Simulation summary

## monoclinic hafnium(IV) oxide, Sr–vacancy complex (Sr(Hf)–Va(O)), charge +1, spin 1/2, on the O site with 3 Hf at a mean 2.08 Å, about C1 symmetry, nucleus: O with 3 Hf at 2.04 to 2.20 Å, 2.97 Å from the atom with the most spin
r2SCAN on HSE06 geometries results
remark: this charge is never the stable one
electric quadrupole interaction constant eQV_zz/h of O-17: 1.17 MHz
spin density integrated over the atom's Voronoi cell: 0.025 electrons

## β-gallium sesquioxide [C2/m], Mg–Mg complex (Mg(Ga)–Mg(Ga)), charge +1, spin 3/2, on the Ga site with 6 O at a mean 2.00 Å and the Ga site with 6 O at a mean 2.00 Å, about C1 symmetry, nucleus: O with 2 Ga at 1.91 to 2.10 Å and 1 Mg at 2.14 Å, 3.15 Å from the atom with the most spin
r2SCAN on HSE06 geometries results
electric quadrupole interaction constant eQV_zz/h of O-17: -11.6 MHz
spin density integrated over the atom's Voronoi cell: 0.757 electrons

## α-aluminum(III) oxide [R-3c], Y–Zr complex (Y(Al)–Zr(Al)), charge 0, spin 1/2, about C3 symmetry, nucleus: O with 3 Al at 1.83 to 1.98 Å and 1 Zr at 2.05 Å, 2.05 Å from the atom with the most spin, mean of 3 alike
DD-PBE0 on HSE06 geometries results
remark: the sign means little, as η is near 1
electric quadrupole interaction constant eQV_zz/h of O-17: 2.65 MHz

## baddeleyite (zirconium(IV) oxide), Cl–F complex (Cl(O)–F(i)), charge +1, spin 1/2, on the O site with 3 Zr at a mean 2.09 Å, about C1 symmetry, nucleus: O with 4 Zr at 2.17 to 2.26 Å, 2.66 Å from the atom with the most spin
r2SCAN on HSE06 geometries results
remark: this charge is never the stable one
electric quadrupole interaction constant eQV_zz/h of O-17: -0.80 MHz
spin density integrated over the atom's Voronoi cell: 0.026 electrons

## α-quartz silicon(IV) oxide, substitutional Os impurity at the Si site (Os(Si)), charge -1, spin 3/2, about C2 symmetry, nucleus: O with 1 Si at 1.60 Å and 1 Os at 1.93 Å, 1.93 Å from the atom with the most spin, mean of 2 alike
r2SCAN on HSE06 geometries results
electric quadrupole interaction constant eQV_zz/h of O-17: -3.73 MHz
spin density integrated over the atom's Voronoi cell: 0.188 electrons

## hafnium zirconate (HfZrO4) [Pc], Ga–Ta complex (Ga(Hf)–Ta(Hf)), polar orthorhombic phase, Hf and Zr in alternate (001) planes, charge +1, spin 1/2, about C1 symmetry, nucleus: O with 1 Hf at 2.03 Å, 1 Ga at 2.04 Å and 1 Zr at 2.16 Å, 2.53 Å from the atom with the most spin
r2SCAN on HSE06 geometries results
remark: a lower, rearranged state exists
electric quadrupole interaction constant eQV_zz/h of O-17: -2.11 MHz
spin density integrated over the atom's Voronoi cell: 0.135 electrons

## hexagonal La2O3 [P-3m1], interstitial O next to interstitial O, charge -1, spin 1/2, about C1 symmetry, nucleus: O with 6 O at 2.41 to 2.65 Å and 6 La at 2.53 to 2.72 Å, part of the defect and with the most spin
r2SCAN on HSE06 geometries results
remark: this charge is never the stable one
electric quadrupole interaction constant eQV_zz/h of O-17: -12.4 MHz
spin density integrated over the atom's Voronoi cell: 0.698 electrons

## HfSiO4 [I41/amd], N on O's site next to N on O's site, charge -1, spin 1/2, about C1 symmetry, nucleus: O with 1 Si at 1.62 Å and 2 Hf at 2.18 to 2.23 Å, 2.85 Å from the atom with the most spin
r2SCAN on HSE06 geometries results
remark: this charge is never the stable one; the sign means little, as η is near 1
electric quadrupole interaction constant eQV_zz/h of O-17: 2.47 MHz